Q: What does r²SCAN give for an extra F atom in amorphous Ta4N5 (mean over cells, at the highest saddle of the easiest endless path) (remark: a learned potential made the glass)?
A: The distance from F to the nearest host atom is 2.06 Å and the coordination number of F is 4.3.

Task: estimate the r²SCAN result for an extra F atom in amorphous Mo2C (mean over cells, at the most stable site) (remark: a most stable site has a host atom moved to another place, and a lower one may have been missed; a learned potential made the glass).
Answer: distance from F to the nearest host atom 2.16 Å and coordination number of F 3.7